{"compound": "three-coordinate oxygen vacancy neighboring titanium in the polar HfO2 polymorph at a relative chemical potential Δμ(O) of −4.5 eV", "method": "HSE06", "remark": "Fermi level 2 eV below the conduction edge", "E_form [eV]": 1.82}